Calculated properties

According to HSE03, W3Ag2Ni (space group No. 123) (same cell size and shape as W3Ir2Ni) has a density of states within about 0.2 eV of the Fermi energy of 0.818 states/eV per atom, a GH of 84.49 GPa, a Hill Young's modulus EH of 231.8 GPa, an elastic constant C11 of 362.1 GPa, an elastic constant C12 of 246.5 GPa and an elastic constant C13 of 275.3 GPa.

According to LDA, Mg2Y3Sn (space group No. 164) has a density of states within about 0.2 eV of the Fermi energy of 0.778 states/eV per atom.

According to OFR2, PdPtNi4B2 (space group No. 38) (under biaxial strain of +1.6% in the (001) plane) has a density of states within about 0.2 eV of the Fermi energy of 0.682 states/eV per atom.

At the PBEsol level, Mo2RhNi (space group Pmmn) (+2.25% biaxial strain in the (001) plane) shows a density of states within about 0.2 eV of the Fermi energy of 0.719 states/eV per atom, a strain energy Es of 20.34 meV atom⁻¹ and a ⟨σ∥⟩ (tension positive) of 10.34 GPa.

At the rev-vdW-DF2 level, V2CrS4Se2 (space group No. 156) (under biaxial strain of +1.5% in the (0001) plane) shows a density of states within about 0.2 eV of the Fermi energy of 0.481 states/eV per atom, a spin polarization ratio near the Fermi energy of -42.00 %, a maximum local spin moment of 0.716 μ_B, a strain energy Es of 4.834 meV atom⁻¹ and a ⟨σ∥⟩ (tension positive) of 2.940 GPa.

At the HISS level, Hf2NbGa (space group Cmcm) (on the lattice of Hf2NbAl) shows a density of states within about 0.2 eV of the Fermi energy of 0.627 states/eV per atom.

At the r2SCAN level, Mn2PtPdNi2 (space group No. 123) (under 6 GPa pressure) shows a density of states within about 0.2 eV of the Fermi energy of 0.551 states/eV per atom, a spin polarization ratio near the Fermi energy of -43.21 %, a maximum local spin moment of 3.900 μ_B and an orbital magnetic moment of the most magnetic element of 0.010 μ_B.

According to PBEsol, AgTl5 (space group No. 123) has a density of states within about 0.2 eV of the Fermi energy of 0.498 states/eV per atom, a GH of 5.20 GPa, a Hill Young's modulus EH of 14.96 GPa, an elastic constant C11 of 45.63 GPa, an elastic constant C12 of 36.07 GPa and an elastic constant C13 of 38.32 GPa.